{"compound": "Ba2ErBiO6", "space_group": "C2/m", "method": "r2SCAN", "electrons per atom (filled shells, Ba 5p)": 5.9, "band centre from the valence band top (filled shells, Ba 5p) [eV]": -10.46, "electrons per atom (filled shells, Er 5d)": 1.4, "band centre from the valence band top (filled shells, Er 5d) [eV]": -2.13, "electrons per atom (filled shells, Bi 6s)": 0.9, "band centre from the valence band top (filled shells, Bi 6s) [eV]": -8.17}
{"compound": "MgNiCo3O8", "space_group": "R-3m", "method": "r2SCAN+U", "electrons per atom (filled shells, Ni 3d)": 8.2, "band centre from the valence band top (filled shells, Ni 3d) [eV]": -2.47, "electrons per atom (filled shells, Co 3d)": 6.9, "band centre from the valence band top (filled shells, Co 3d) [eV]": -3.66, "electrons per atom (filled shells, O 2p)": 5.0, "band centre from the valence band top (filled shells, O 2p) [eV]": -3.12}
{"compound": "Ca2Mg3Cu4", "space_group": "C2/m", "method": "r2SCAN", "electrons per atom (filled shells, Cu 3d)": 9.9, "band centre from the Fermi level (filled shells, Cu 3d) [eV]": -3.12}
{"compound": "C14H14Cl4O", "space_group": "P-1", "method": "r2SCAN+rVV10", "electrons per atom (filled shells, Cl 3p)": 5.1, "band centre from the valence band top (filled shells, Cl 3p) [eV]": -2.58}
{"compound": "ordered Ga0.25Al1.75O3", "space_group": "R-3", "method": "r2SCAN", "electrons per atom (filled shells, O 2p)": 5.1, "band centre from the valence band top (filled shells, O 2p) [eV]": -2.45}
{"compound": "KLiY2Cl8", "space_group": "P2/m", "method": "r2SCAN+rVV10", "electrons per atom (filled shells, K 3p)": 6.0, "band centre from the valence band top (filled shells, K 3p) [eV]": -10.62, "electrons per atom (filled shells, Y 4d)": 1.6, "electrons per atom (filled shells, Cl 3p)": 5.5, "band centre from the valence band top (filled shells, Cl 3p) [eV]": -1.22}
{"compound": "K2Rh3S4", "space_group": "Fmmm", "method": "r2SCAN", "electrons per atom (filled shells, K 3p)": 6.0, "band centre from the valence band top (filled shells, K 3p) [eV]": -14.43, "electrons per atom (filled shells, Rh 4d)": 8.0, "band centre from the valence band top (filled shells, Rh 4d) [eV]": -2.62, "electrons per atom (filled shells, S 3p)": 4.6, "band centre from the valence band top (filled shells, S 3p) [eV]": -3.89}
{"compound": "BaYZn2Ge2", "space_group": "P6_3/mmc", "method": "r2SCAN", "electrons per atom (filled shells, Ba 5p)": 6.0, "band centre from the Fermi level (filled shells, Ba 5p) [eV]": -13.94, "electrons per atom (filled shells, Y 4d)": 2.2, "band centre from the Fermi level (filled shells, Y 4d) [eV]": -2.59, "electrons per atom (filled shells, Zn 3d)": 9.9, "band centre from the Fermi level (filled shells, Zn 3d) [eV]": -7.75}
{"compound": "Pt5InSi", "space_group": "P4/mmm", "method": "r2SCAN", "electrons per atom (filled shells, Pt 5d)": 9.0, "band centre from the Fermi level (filled shells, Pt 5d) [eV]": -3.19, "electrons per atom (filled shells, In 5s)": 1.1, "band centre from the Fermi level (filled shells, In 5s) [eV]": -6.66, "electrons per atom (filled shells, In 5p)": 2.1, "band centre from the Fermi level (filled shells, In 5p) [eV]": -4.47}
{"compound": "C7H7ClN2S", "space_group": "P-1", "method": "r2SCAN+rVV10", "electrons per atom (filled shells, C 2p)": 2.7, "band centre from the valence band top (filled shells, C 2p) [eV]": -5.13, "electrons per atom (filled shells, H 1s)": 0.6, "band centre from the valence band top (filled shells, H 1s) [eV]": -6.68, "electrons per atom (filled shells, N 2p)": 3.9, "band centre from the valence band top (filled shells, N 2p) [eV]": -5.82}
{"compound": "Zr3AuC2", "space_group": "P6_3/mmc", "method": "r2SCAN", "electrons per atom (filled shells, Zr 4d)": 2.9, "electrons per atom (filled shells, Au 5d)": 9.6, "band centre from the Fermi level (filled shells, Au 5d) [eV]": -4.88, "electrons per atom (filled shells, C 2p)": 3.3, "band centre from the Fermi level (filled shells, C 2p) [eV]": -3.05}
{"compound": "CuNiP2O7", "space_group": "C2", "method": "r2SCAN+U", "electrons per atom (filled shells, O 2p)": 5.1, "band centre from the valence band top (filled shells, O 2p) [eV]": -3.39}
{"compound": "CaBiO3", "space_group": "P21/c", "method": "r2SCAN", "electrons per atom (filled shells, Bi 6s)": 1.4, "band centre from the valence band top (filled shells, Bi 6s) [eV]": -8.92, "electrons per atom (filled shells, Bi 6p)": 1.2, "band centre from the valence band top (filled shells, Bi 6p) [eV]": -4.52, "electrons per atom (filled shells, O 2p)": 5.1, "band centre from the valence band top (filled shells, O 2p) [eV]": -2.78}
{"compound": "Rb4Ba2SnP4", "space_group": "Cc", "method": "r2SCAN+rVV10", "electrons per atom (filled shells, Sn 5p)": 2.4, "electrons per atom (filled shells, P 3p)": 4.6, "band centre from the valence band top (filled shells, P 3p) [eV]": -0.99}
{"compound": "Cd4Al6PoO12", "space_group": "I-43m", "method": "r2SCAN", "electrons per atom (filled shells, Cd 4d)": 9.9, "band centre from the valence band top (filled shells, Cd 4d) [eV]": -6.59, "electrons per atom (filled shells, Al 3p)": 0.7, "band centre from the valence band top (filled shells, Al 3p) [eV]": -3.31, "electrons per atom (filled shells, Po 6p)": 4.9, "band centre from the valence band top (filled shells, Po 6p) [eV]": -0.36}
{"compound": "Ba3Mg2Au4Zn2", "space_group": "P-3m1", "method": "r2SCAN", "electrons per atom (filled shells, Ba 5p)": 6.0, "band centre from the Fermi level (filled shells, Ba 5p) [eV]": -14.01, "electrons per atom (filled shells, Au 5d)": 9.8, "band centre from the Fermi level (filled shells, Au 5d) [eV]": -4.79, "electrons per atom (filled shells, Zn 3d)": 10, "band centre from the Fermi level (filled shells, Zn 3d) [eV]": -7.57}
{"compound": "SrMn2(P2O7)2", "space_group": "P-1", "method": "r2SCAN+U", "electrons per atom (filled shells, Mn 3d)": 4.8, "band centre from the valence band top (filled shells, Mn 3d) [eV]": -3.59, "electrons per atom (filled shells, P 3p)": 1.1, "band centre from the valence band top (filled shells, P 3p) [eV]": -5.95, "electrons per atom (filled shells, O 2p)": 5.1, "band centre from the valence band top (filled shells, O 2p) [eV]": -3.59}
{"compound": "Rh2TeSeBr2", "space_group": "Cm", "method": "r2SCAN+rVV10", "electrons per atom (filled shells, Rh 4d)": 8.1, "band centre from the valence band top (filled shells, Rh 4d) [eV]": -2.30, "electrons per atom (filled shells, Te 5s)": 1.8, "band centre from the valence band top (filled shells, Te 5s) [eV]": -11.48, "electrons per atom (filled shells, Te 5p)": 3.8, "band centre from the valence band top (filled shells, Te 5p) [eV]": -3.21}
{"compound": "MgIn14Bi", "space_group": "Amm2", "method": "r2SCAN", "electrons per atom (filled shells, In 5s)": 1.3, "band centre from the Fermi level (filled shells, In 5s) [eV]": -4.54, "electrons per atom (filled shells, In 5p)": 1.7, "band centre from the Fermi level (filled shells, In 5p) [eV]": -3.53, "electrons per atom (filled shells, Bi 6s)": 1.8, "band centre from the Fermi level (filled shells, Bi 6s) [eV]": -10.71}
{"compound": "BaZnP2", "space_group": "I4/mmm", "method": "r2SCAN", "electrons per atom (filled shells, Ba 5p)": 6.0, "band centre from the Fermi level (filled shells, Ba 5p) [eV]": -13.15, "electrons per atom (filled shells, Zn 3d)": 10, "band centre from the Fermi level (filled shells, Zn 3d) [eV]": -7.43, "electrons per atom (filled shells, P 3p)": 4.3, "band centre from the Fermi level (filled shells, P 3p) [eV]": -2.40}
{"compound": "Zn3Ga2(SeO3)6", "space_group": "P21/c", "method": "r2SCAN", "electrons per atom (filled shells, Zn 3d)": 9.9, "band centre from the valence band top (filled shells, Zn 3d) [eV]": -4.50, "electrons per atom (filled shells, Ga 4s)": 0.5, "band centre from the valence band top (filled shells, Ga 4s) [eV]": -6.81, "electrons per atom (filled shells, Ga 4p)": 0.8, "band centre from the valence band top (filled shells, Ga 4p) [eV]": -4.74}
{"compound": "Ca2GaSi3", "space_group": "Fmmm", "method": "r2SCAN", "electrons per atom (filled shells, Ga 4s)": 1.1, "band centre from the Fermi level (filled shells, Ga 4s) [eV]": -8.16, "electrons per atom (filled shells, Ga 4p)": 2.8, "band centre from the Fermi level (filled shells, Ga 4p) [eV]": -3.73, "electrons per atom (filled shells, Si 3p)": 3.3, "band centre from the Fermi level (filled shells, Si 3p) [eV]": -4.02}
{"compound": "Ag4AuF", "space_group": "P4/mmm", "method": "r2SCAN", "electrons per atom (filled shells, Ag 4d)": 9.9, "band centre from the Fermi level (filled shells, Ag 4d) [eV]": -4.33, "electrons per atom (filled shells, Au 5d)": 9.8, "band centre from the Fermi level (filled shells, Au 5d) [eV]": -4.31, "electrons per atom (filled shells, F 2p)": 5.7, "band centre from the Fermi level (filled shells, F 2p) [eV]": -4.93}
{"compound": "Sc3Fe2Ge7", "space_group": "Cmmm", "method": "r2SCAN", "electrons per atom (filled shells, Sc 3d)": 1.9, "band centre from the Fermi level (filled shells, Sc 3d) [eV]": -2.20, "electrons per atom (filled shells, Fe 3d)": 7.1, "band centre from the Fermi level (filled shells, Fe 3d) [eV]": -2.04, "electrons per atom (filled shells, Ge 4s)": 1.4, "band centre from the Fermi level (filled shells, Ge 4s) [eV]": -8.87}
{"compound": "K2La2IrO7", "space_group": "R-3c", "method": "r2SCAN", "electrons per atom (filled shells, K 3p)": 5.9, "band centre from the valence band top (filled shells, K 3p) [eV]": -12.30, "electrons per atom (filled shells, La 5d)": 1.2, "band centre from the valence band top (filled shells, La 5d) [eV]": -2.33, "electrons per atom (filled shells, La 4f)": 0.2, "band centre from the valence band top (filled shells, La 4f) [eV]": -1.51}
{"compound": "Sc3Ru2Ga", "space_group": "P4/mmm", "method": "r2SCAN", "electrons per atom (filled shells, Ga 4p)": 2.4, "band centre from the Fermi level (filled shells, Ga 4p) [eV]": -2.23}
{"compound": "FrNaAg2Po2", "space_group": "P-3m1", "method": "r2SCAN+rVV10", "electrons per atom (filled shells, Ag 4d)": 9.9, "band centre from the valence band top (filled shells, Ag 4d) [eV]": -4.23, "electrons per atom (filled shells, Po 6p)": 5.0, "band centre from the valence band top (filled shells, Po 6p) [eV]": -2.16}
{"compound": "ScZr2Co", "space_group": "Pnma", "method": "r2SCAN", "electrons per atom (filled shells, Sc 3d)": 1.8, "band centre from the Fermi level (filled shells, Sc 3d) [eV]": -1.43, "electrons per atom (filled shells, Zr 4d)": 3.2, "band centre from the Fermi level (filled shells, Zr 4d) [eV]": -1.71, "electrons per atom (filled shells, Co 3d)": 7.9, "band centre from the Fermi level (filled shells, Co 3d) [eV]": -2.03}
{"compound": "C4H24Cl7LuN4", "space_group": "Pba2", "method": "r2SCAN+rVV10", "electrons per atom (filled shells, Lu 4f)": 14, "band centre from the valence band top (filled shells, Lu 4f) [eV]": -2.22, "electrons per atom (filled shells, C 2p)": 3.2, "band centre from the valence band top (filled shells, C 2p) [eV]": -4.18, "electrons per atom (filled shells, Cl 3p)": 5.6, "band centre from the valence band top (filled shells, Cl 3p) [eV]": -0.80}
{"compound": "LaFeIn2", "space_group": "Cmcm", "method": "r2SCAN", "electrons per atom (filled shells, In 5s)": 1.2, "band centre from the Fermi level (filled shells, In 5s) [eV]": -5.62, "electrons per atom (filled shells, In 5p)": 2.2, "band centre from the Fermi level (filled shells, In 5p) [eV]": -2.33}
{"compound": "SrLaMg2Co", "space_group": "P4/mmm", "method": "r2SCAN", "electrons per atom (filled shells, La 5d)": 3.1, "band centre from the Fermi level (filled shells, La 5d) [eV]": -1.58, "electrons per atom (filled shells, La 4f)": 0.2, "band centre from the Fermi level (filled shells, La 4f) [eV]": -1.03, "electrons per atom (filled shells, Co 3d)": 8.0, "band centre from the Fermi level (filled shells, Co 3d) [eV]": -1.72}
{"compound": "Rb3YNp2Te6", "space_group": "C2/m", "method": "r2SCAN+rVV10", "electrons per atom (filled shells, Te 5s)": 1.7, "band centre from the valence band top (filled shells, Te 5s) [eV]": -10.42, "electrons per atom (filled shells, Te 5p)": 4.8, "band centre from the valence band top (filled shells, Te 5p) [eV]": -2.07}